We ran PBE0 on monoclinic hafnium(IV) oxide (under uniaxial strain of -1.2% in the [100] direction) and found that its computed Eg is 6.45 eV. Measurements on unstrained HfO2 (monoclinic, P21/c) find a band gap of 5.8 eV. We ran r2SCAN on Al4PAs2Sb [P-42m] (under uniaxial strain of +1.2% in the [110] direction) (remark: without LO-TO splitting) and found that its highest optical phonon frequency at Γ is 399 cm-1. We ran rev-vdW-DF2 on gamma-InSe [R3m] (+2.4% biaxial strain in the (0001) plane, other dimensions held) and found that its lowest optical phonon frequency at Γ (imaginary shown as negative) is 37.38 cm-1. We ran MS2 on MoNiCuAl [F-43m] (keeping the TiNiCuAl lattice) and found that its net magnetization is 0.28 Bohr magnetons per atom. We ran LDA on Nb3Co2In3 [P-62m] (remark: doubtful) and found that its average volume per atom is 16.3 Å3/atom. We ran PET-OMAD-S (machine-learned potential) on BaSnS2 [P21/m] (remark: without LO-TO splitting) and found that its highest optical phonon frequency at Γ is 236 cm-1. When ScNb4Cu [P4/mmm] is calculated with r2SCAN+SOC, the computed Eg is 0.00 eV. We ran HSE06 on CaLaPd2Sb2 [P-3m1] (keeping the BaLaPd2Sb2 lattice) and found that its DOS near EF (about ±0.2 eV) is 0.234 states/eV per atom. We ran PBEsol on Hf2Pt2ZnHg [C2/m] and found that its DOS near EF (about ±0.2 eV) is 0.383 states/eV per atom, its modulus of rigidity (Hill average) is 61.91 GPa, its Hill-averaged Young's modulus is 165.8 GPa, its Poisson's ratio νH in the Hill approximation is 0.339, its longitudinal wave velocity of the polycrystalline aggregate is 3.995 km/s and its transverse elastic wave velocity in the polycrystal is 1.970 km/s. When ordered In0.2Al0.8P [I-4m2] is calculated with r2SCAN+D3(BJ) (remark: doubtful), the electron effective mass m* is 0.38 m0. When Sc4Zr2In2ON [I4/mmm] is calculated with PBEsol, the longitudinal wave velocity of the polycrystalline aggregate is 5.990 km/s, the transverse elastic wave velocity in the polycrystal is 3.394 km/s and the Debye characteristic temperature from elastic data is 434.6 K. When TaIrSi2 [Pmc21] is calculated with HSE03, the DOS near EF (about ±0.2 eV) is 0.208 states/eV per atom. When Si3Ge2Sn [I-4m2] (under uniaxial strain of -2.4% in the [001] direction) is calculated with r2SCAN (remark: without LO-TO splitting), the highest optical phonon frequency at Γ is 463 cm-1. When YSc2Al2N5 [I4/mmm] is calculated with LAK, the computed minimum direct energy gap is 0.570 eV. We ran PET-MAD-S 1.6 (machine-learned potential) on ScRu2P2 [I4/mmm] (remark: without LO-TO splitting) and found that its highest optical phonon frequency at Γ is 464 cm-1. We ran MS2 on ordered ScGa0.5Al0.5 [Pmma] (remark: doubtful: it includes the strain energy of another functional's geometry) and found that its enthalpy of formation is -0.55 eV/atom. We ran r2SCAN+rVV10 on Sr2YScPt4Zn2 [C222] and found that its computed Eg is 0.00 eV. We ran PBEsol on Ga2AlAs3 [P3m1] (at 4 GPa) (remark: doubtful: two programs disagree under PBEsol) and found that its lattice thermal conductivity parallel to c (300 K) is 29.53 W m⁻¹ K⁻¹. When GaAl3AsP3 [P3m1] is calculated with r2SCAN (remark: without LO-TO splitting), the highest optical phonon frequency at Γ is 450 cm-1. When Na2SnTeO6 [R3] (under uniaxial strain of -2% in the [0001] direction) is calculated with PBEsol, the low-frequency dielectric constant is 8.0. When La4ZrPb3O4 [I4mm] is calculated with HSE12s+SOC, the DOS near EF (about ±0.4 eV) is 0.247 states/eV per atom. When CeSnO4 [P4/mmm] is calculated with r2SCAN (remark: without LO-TO splitting), the highest optical phonon frequency at Γ is 621 cm-1. We ran PBEsol on Cd3Hg3Se2Te4 [Cm] (+2.4% uniaxial strain along [010]) and found that its E_strained − E_unstrained is 2.072 meV atom⁻¹ and its longitudinal stress in uniaxial tension (+) or compression (−) is 0.845 GPa. We ran PBEsol on HfTiZnIn [P4mm] (-1.2% equibiaxial strain in (001)) and found that its average volume per atom is 17.6 Å3/atom.